Calculated properties

Q: What does B2GP-PLYP-D3(BJ)//ωB97X-D3(BJ) give for the gas-phase dissociation Hf(NH2)2(NMe2) → Hf(NH2)2 + NMe2 (remark: not checked against measurements; the spin-orbit correction may lower a closed shell slightly too much)?
A: The bond cleavage energy at 0 K is 3.87 eV.

Task: estimate the B2GP-PLYP-D3(BJ)//ωB97X-D3(BJ) result for the gas-phase electron-impact dissociative ionization e + ReO3H → ReO3⁺ + H + 2e (remark: not checked against measurements).
Answer: thermodynamic energy threshold E_thr at 0 K 13.69 eV

Q: What does PBE0-D3(BJ)//ωB97X-D3(BJ) give for the gas-phase dissociative ionization e⁻ + Mo(NtBu)2Cl2 → Mo(NtBu)Cl2 + NtBu⁺ (rearranged) + 2 e⁻ (remark: not checked against measurements; the double hybrid and the other functionals disagree)?
A: The thermodynamic energy threshold E_thr at 0 K is 10.21 eV.

Q: What does rev-vdW-DF2 give for adsorbed Hf(NH3)I3 on Hf/N-terminated HfN(100) (remark: this method missed its lab check; the program warned about an electronic state)?
A: The ΔEf [Hf(s), HI(g), NH3(g), H2(g) reference] is -7.77 eV.

Task: estimate the DFT (LDA) result for wz-AlN:Zn,Ge with 4.17% Zn and 4.17% Ge as percentages of all cation sites (fully relaxed, single Al44Zn2Ge2N48 SQS) (remark: the same calculation in r2SCAN+rVV10 missed its lab check).
Answer: thickness-extensional coupling factor squared, k_t² 7.1 %

Q: What does ωB97M-V without VV10//ωB97X-D3(BJ) give for gaseous InCl3(OMe2) (name: trichloro(dimethyl ether)indium) (remark: not checked against measurements)?
A: The mean static electronic polarizability ⟨α⟩ is 15.9 Å3.

Task: estimate the r2SCAN+rVV10 with HSE06 band edges result for interstitial Al in 2H-molybdenum(IV) selenide (dopant-favourable growth limit, μ_Al − μ_Al(elemental) = -0.82 eV) (remark: a lower state may be missing; not checked against measurements).
Answer: formation energy at the VBM for charge state +2 1.40 eV, formation energy at the VBM for charge state +1 1.80 eV and midgap formation energy 2.49 eV

Q: What does DFT-HSE06 give for Cl on O's site in B-Ta2O5 (C2/c) (on the 4e site with 2 Ta neighbours at a mean 1.91 Å) (remark: this method missed its lab check on levels)?
A: The PL band width W(300 K) for hole capture by the 0 state is 0.57 eV.